Calculated properties

formula & system & theory & shortest bond from adsorbate Sc to surface Al [Å] & shortest bond from adsorbate Sc to surface Sc [Å] & shortest bond from adsorbate N to surface Sc [Å] & shortest bond from adsorbate C to surface Al [Å] & shortest bond from adsorbate C to surface Sc [Å] & longest Sc-N bond length within the adsorbate [Å] \\
\hline
Sc(cyclo[CCHCHCHCH])(Me-amd)Cp adsorbed on Al/Sc-terminated Al3Sc(111) & Me-amd: N,N'-dimethylacetamidinate & rev-vdW-DF2 & 2.97 & 3.36 & 2.38 & 2.12 & 2.45 & 2.27 \\